{"compound": "trigonal Ir₂CoNiSi₂", "space_group": "#156", "method": "PBEsol", "average DOS within approximately ±0.4 eV of the Fermi level [states/eV per atom]": 0.553}
{"compound": "rhombohedral Ag₃VSSe₃", "space_group": "#160", "method": "r²SCAN", "hole effective mass mh* harmonically averaged over directions [m0]": 0.668, "G_Hill [GPa]": 8.42, "Hill-averaged Young's modulus [GPa]": 22.47, "elastic constant C11 [GPa]": 31.67, "elastic constant C12 [GPa]": 14.77}
{"compound": "trigonal Sc₃TiSn₂N₂", "space_group": "#156", "method": "mBEEF", "remark": "doubtful: it includes the strain energy of another functional's geometry", "formation energy per atom [eV atom⁻¹]": -1.28}
{"compound": "trigonal Sn₃Ge₂Si₃", "space_group": "#156", "method": "r²SCAN", "average volume per atom [Å³ per atom]": 25.9}
{"compound": "tetragonal Cs₅AgO₂Te", "space_group": "#123", "method": "GAM", "formation energy per atom [eV atom⁻¹]": -0.81}
{"compound": "trigonal In₄Al₂P₃As₃", "space_group": "#156", "method": "GAM", "formation energy per atom [eV atom⁻¹]": 0.00}
{"compound": "rhombohedral molybdenum disulfide", "system": "+4.5% shear strain between [1-100] and [0001]", "method": "r2SCAN+D3(BJ)", "remark": "doubtful", "effective mass of electrons [m0]": 0.67, "experimental value": "MoS2 (P63/mmc): electron mass 0.85 m_e (approximate, electron-doped surface layer, density of order 1e13 cm-2, ARPES)"}
{"compound": "tetragonal Cs₂NaSbO₄", "space_group": "#82", "system": "at 2 GPa", "method": "HSE06", "calculated direct gap Eg,dir [eV]": 4.645}
{"compound": "monoclinic C₆H₇N₃O₃", "space_group": "#14", "system": "-0.8% biaxial strain in the (001) plane", "method": "HSE06+D3(BJ)", "effective mass of electrons [m0]": 3.47}
{"compound": "Gd2Co2B3C", "space_group": "P1", "system": "at 6 GPa", "method": "MACE-MPA-0 (machine-learned potential)", "average volume per atom [Å³ per atom]": 12.7}
{"compound": "rhombohedral In₃AlP₄", "space_group": "#166", "system": "+3% uniaxial strain along [0001], other dimensions held", "method": "r²SCAN", "E(ε) − E(0) [meV/atom]": 7.518, "uniaxial stress (tension positive) [GPa]": 4.042}
{"compound": "Cs2VBr4I2", "space_group": "I4/mmm", "method": "SevenNet-l3i5 (machine-learned potential)", "lowest optical phonon frequency at Γ (imaginary shown as negative) [cm^-1]": 24.87}
{"compound": "cubic Au₃Si", "space_group": "#221", "method": "rev-vdW-DF2", "average DOS within approximately ±0.2 eV of the Fermi level [states/eV per atom]": 0.349, "mean Fermi speed [10⁵ m/s]": 8.197, "G_Hill [GPa]": 5.25, "Hill-averaged Young's modulus [GPa]": 15.53, "elastic constant C11 [GPa]": 140.6, "elastic constant C12 [GPa]": 124.9}
{"compound": "tetragonal Hf₈Pt", "space_group": "#139", "method": "r²SCAN", "average DOS within approximately ±0.2 eV of the Fermi level [states/eV per atom]": 1.324}
{"compound": "IrPtNiGa", "space_group": "P4/nmm", "method": "mBEEF", "net spin moment [μB per atom]": 0.37}
{"compound": "Ni2S2ClI", "space_group": "Pmm2", "method": "PBEsol+DMFT", "largest screened d-shell local moment in the paramagnetic phase [Bohr magnetons]": 0.259, "largest instantaneous d-electron local moment [Bohr magnetons]": 1.099, "ratio of the quasiparticle effective mass to the band mass": 1.296}